DFT results

At the DFT (r2SCAN) level, Hf3Zr2Rh3 (#71) shows an interband ε2 (3 eV) of 14 and an interband ε2 (5 eV) of 11.